## hexagonal Ti3ZnC2 [P63/mmc], Zr_Ti center (3-fold site), 1 in 24
SevenNet-0 (machine-learned potential) results
energy of substitution: 0.49 eV

## tetragonal Nb4Mo3Cr [P4/mmm], Zr_Nb center (8-fold site), 1 in 16
revTPSS results
density of electronic states g(E) within roughly 0.4 eV on either side of the Fermi level: 0.859 states/eV per atom

## trigonal Ir2Rh (10-11) surface [P-3m1], 11.0 Å film
PBEsol results
surface energy σ: 3.22 J m⁻²

## monoclinic Cs2Cd2OSe2 (010) surface [C2/m], 4.3 Å film
PBEsol results
calculated bandgap: 1.52 eV